Simulation summary

| Crystal | Space group | Case | Method | Remark | Result |
|---|---|---|---|---|---|
| alpha-cristobalite SiO2(101) with 4.9 surface OCH3 sites/nm² | - | reaction aniline → C6H6N(CH3)* + H* (in which the surface's O-C bond parts, with what it took from the surface in brackets), 1.63 nm² supercell, gas pressure 10 Pa | transition-state theory on HSE06-D3(BJ)//r2SCAN+rVV10 | r2SCAN+rVV10 missed its lab check on sticking probabilities; with estimated vibrations | log10 of the rate constant from the adsorbed state in s⁻¹ at 250 °C -18.4 |
| aqueous-phase reaction between NH2OH and Ge(OH)3(OSiH3) forming Ge(OH)3(ONH2) and SiH3(OH) | - | 1 mol dm⁻³ in pure water, undissociated forms, no explicit solvent | r2SCAN-D4/SMD//B3LYP-D4 | checked against only a few measurements | ΔG of reaction (25 °C) 12.2 kJ/mol |
| Ir vacancy in the (111) surface of fcc Ir | - | unreconstructed surface | RPBE | the same calculation in r2SCAN missed its lab check on pure metals' adatoms | Em 2.07 eV; activation energy of diffusion, formation plus migration 3.53 eV |
| gas-phase dissociative electron attachment e⁻ + GaMe2(NH2) → GaMe2⁻ + NH2 | - | - | B2GP-PLYP-D3(BJ)//ωB97X-D3(BJ) | not checked against measurements | thermochemical threshold at 0 K 3.05 eV |
| hydrogen interstitial in low-density a-InGaZnO4 with a density of 5.53 g cm⁻³ | - | averaged over 4 sites, each with 2 In neighbours | HSE06 | a learned potential made the glass; probably too shallow; leaves out levels buried in the valence band | occupied Kohn-Sham level of H relative to the CBM, charge state -1 -2.17 eV |
| near-interfacial H_i defect in an a-Al2O3/a-SiO2 stack | - | 0.3 Å inside a-SiO2 from interface 2, coordinated by 1 O (q = +1) or 1 Al (q = -1) | HSE06 | one site in one model; its depth differs with its charge | total spin magnetization in charge state +1 0.00 Bohr magnetons; shortest bond length of the H atom, to O, charge state +1 0.972 angstrom; IAO charge of the H atom, charge state +1 0.45 e |
| CoSi2 | Fm-3m | 1/2[110](001) slip, slip between atomic layers separated by 1.33 Å | r2SCAN | not checked against measurements | unstable stacking fault energy γ_usf with relaxation only normal to the slip plane 3174 mJ/m²; u_max/u_slip on the γ-line, with relaxation only perpendicular to the slip plane 0.5; maximum restoring stress, relaxation along the plane normal only 26.15 GPa |
| a-InGaZnO (In:Ga:Zn = 1:4:1) | - | O atom (bonded to 1 In, 2 Ga and 1 Zn at 2.00 to 2.25 Å), defect-free, melt-quenched sample 2 | LAK on r2SCAN geometries | such values missed their lab check; a learned potential made the glass | oxygen-17 quadrupolar coupling C_Q -3.98 MHz |
| HCOOH* dissociation to HCOO* and H* on the PhEt-covered Ru(0001) surface (1.3 PhEt/nm²) | - | 1.59 nm² cell, PhEt: ethylbenzene | RPBE//rev-vdW-DF2 | not checked against measurements | reaction energy relative to isolated adsorbed species, without coadsorbate interactions -0.96 eV |
| amorphous Al2O3 with 7.2 OH per nm² | - | Mo(CO)6 adsorbed on a full inhibitor layer of butyl(dimethylamino)dimethylsilane (bound by SiMe2(nBu)(NMe2) + H* → SiC6H15* + C2H7N; 2.7 per nm²), 1.11 nm² cell, gas at 10 Pa | transition-state theory on optB88-vdW//r2SCAN+rVV10 | not checked against measurements; one patch of a glass that a learned potential made; the slab has a lower form; with estimated vibrations | log10(θ) at adsorption-desorption equilibrium for the intact molecule, 250 °C, reactions ignored -7.1 |
| an isolated pair of neutral Cu and W atoms | - | lowest electronic state found, classical scattering by the repulsive part of the potential, Cu striking W at rest, by laboratory energy | scalar-relativistic r2SCAN | not checked against measurements | stopping cross section due to elastic nuclear collisions at 135 eV 214 eV Å²; stopping cross section due to elastic nuclear collisions at 404 eV 418 eV Å²; stopping cross section due to elastic nuclear collisions at 1346 eV 813 eV Å²; stopping cross section due to elastic nuclear collisions at 4037 eV 1380 eV Å² |
| gaseous GaMe3(OMe2)⁺ | - | doublet, cation of: (dimethyl ether)trimethylgallium | ωB97X-D3(BJ) | - | zero point energy (ZPE) 5.136 eV |
| Ni at the Cu(111)‖3C-SiC(111) coincidence interface, SiC being Si-terminated | - | one solute per 0.72 nm² of interface, lattice-matched at 13:9 surface cells with a 13.9° twist, mismatch strain of -1.4% and -1.4% taken up by SiC | r2SCAN | not checked against measurements; an idealized interface, with no sites tried inside the SiC | energy change on moving the solute from a substitutional site in bulk Cu to the most stable segregation site -0.17 eV |
| ZnSe | F-43m | 1/2[1-10](111) slip, shuffle-type slip, both in-plane axes elongated by 2% | PBEsol on r2SCAN geometries | not checked against measurements | unstable stacking fault energy γ_usf with relaxation only normal to the slip plane 839 mJ/m² |
| gaseous MoO2Cl2(OMe2)⁻ | - | doublet, in loosely held pieces, anion of: dichloro(dimethyl ether)dioxomolybdenum | ωB97X-D3(BJ) | - | stockholder (Hirshfeld) charge on Mo 0.66 e; Hirshfeld partial charge on each chlorine atom -0.34 e; integrated spin density on the Mo atom (Hirshfeld partitioning) 0.79; per-atom Cl Hirshfeld spin population 0.07 |
| beta-Si3N4 | - | P atom occupying a Si lattice site (P_{Si}), charge state -1, off-site P (interstitial–vacancy-like), free-carrier scattering neglected, defect concentration 1×10²⁰ cm⁻³ | r2SCAN + T-matrix and Boltzmann transport | this method missed its lab check on dopants that give free carriers; the defect's scattering is probably a little low; this method makes the pure crystal's conductivity far too high | κL (⊥ c, 300 K) 85.7 W/mK; lattice contribution to the thermal conductivity in the c direction at 300 K 170 W/mK |
| the gas-phase dissociative electron attachment e⁻ + ZrCl3(Me-amd) → ZrCl2(Me-amd)⁻ + Cl | - | Me-amd: N,N'-dimethylacetamidinato | PBE0-D3(BJ)//ωB97X-D3(BJ) | not checked against measurements; a ground state's spin is unsure | thermochemical threshold at 0 K 4.28 eV |
| the gas-phase dissociative ionization e⁻ + SnMe(SiH3) → SnMe + SiH3⁺ + 2 e⁻ | - | - | CCSD(T)//ωB97X-D3(BJ) | not checked against measurements | thermochemical threshold at 0 K 10.27 eV |
| amorphous oxide of In and Ga in the atomic ratio 1:1 | - | In atom (bonded to 4 O and 1 H; to 5 O without the defect; 1.98 Å from the defect) at interstitial H (charge -1; as H on metal; nearest metals Ga at 1.8 Å, In at 2.0 Å, In at 2.7 Å, In at 3.1 Å and In at 3.4 Å) | HSE06 on r2SCAN geometries | such values missed their lab check, which had only other elements; a learned potential made the glass; usually not the lowest form at this charge; includes a lasting rearrangement of the glass | C_Q(¹¹⁵In) -294 MHz |
| the gas-phase dissociative electron attachment e⁻ + MnF4 → MnF3 + F⁻ | - | - | ωB97M-V//ωB97X-D3(BJ) | not checked against measurements | thermochemical threshold at 0 K -1.08 eV |
| glassy Ga2O3 | - | Ga atom (bonded to 5 O; 2.39 Å from the defect) at an O vacancy holding one H (charge -1; as H on metal; the missing O was bonded to 3 Ga; nearest metals Ga at 1.8 Å, Ga at 1.9 Å, Ga at 2.4 Å, Ga at 3.3 Å and Ga at 3.6 Å) | HSE06 on r2SCAN geometries | such values missed their lab check; a learned potential made the glass; metals trap two of the electrons, and in HSE06 such forms are almost never as stable as charge +1; the sign means little, as η is near 1 | C_Q (e²qQ/h) of ⁷¹Ga 7.0 MHz |
| polar orthorhombic (Pca21) Hf0.5Zr0.5O2 with Lu on 12.5% of the cation sites and Nb on 12.5% of the cation sites | - | stress-free, one quasi-random Hf12Zr12Lu4Nb4O64 cell, single domain, axis 1 the long one and 3 along the polarization as counted from fluorite | PBEsol | not checked against measurements | stiffness tensor element c44 82 GPa; stiffness tensor element c55 82 GPa; stiffness tensor element c66 120 GPa |
| HfO2 | Pca2_1 | Si atom occupying a Hf lattice site paired with an interstitial H atom (Si_{Hf}–H_{i}), charge state +1, C1 symmetry | HSE06 at r2SCAN's lattice | - | length of the defect's H-O bond 0.974 angstrom; d(H···O) from the defect H to the closest acceptor it faces 1.831 angstrom; interatomic distance d_Si–O from the defect Si, averaged over 5 adjacent O atoms 1.817 angstrom |
| β-ZrF4(-111) | - | reaction Zr(CH3)2* + 2 F* → Zr vacancy + ZrF2(CH3)2(g) at a top Zr atom (originally bonded to 6 F), 1.80 nm² cell | rev-vdW-DF2//r2SCAN+rVV10 | not checked against measurements | etch product desorption energy 1.50 eV |